FeCo₄Al₅ (space group P4/mmm, no. 123) / r²SCAN / ρ × λ (worst axis) 25.4 ×10⁻¹⁶ Ω m²
SrMg₄ZnIn₂ (space group R-3m, no. 166) / r²SCAN / imaginary dielectric function ε2 (interband only) at 3 eV 7.3 / imaginary dielectric function ε2 (interband only) at 5 eV 1.7
SrInIO₆ (space group P-31c, no. 163) / r²SCAN / Bader volume averaged over Sr sites 17.9 Å^3 / Bader volume averaged over In sites 12.1 Å^3 / Bader volume averaged over I sites 8.4 Å^3 / Bader volume averaged over O sites 15.8 Å^3
TiTaMoAl (space group P4mm) / r²SCAN / formation energy per atom -0.31 eV/atom